First-principles data

crystal, space group, system, method, result
intermetallic Pd5Cu, "Cmmm, no. 65", -0.75% (001) biaxial strain, PET-OMAD-S (machine-learned potential), cell volume per atom 14 Å³/atom
C6H3I3, "P212121, no. 19", P = 6 GPa, HSE06+D3, calculated minimum direct band gap 3.492 eV
As4Se2S3, C2/c, -1.2% uniaxial strain along [100], MGGAC, effective mass of electrons 0.58 m0
strontium iron molybdenum oxide Sr2FeMoO6, "P4/mmm, no. 123", -, rev-vdW-DF2, DOS within ~0.2 eV of EF 0.310 states/eV per atom; spin polarization around the Fermi energy -43.88 %; maximum atom-resolved spin moment 3.373 Bohr magnetons